Crystal & Space group & Case & Theory & Remark & Electron band mass [m_e] \\
\hline
AlVO4 & I-4m2 & +0.5% biaxial strain in the (100) plane & PBEsol & doubtful & 0.43 \\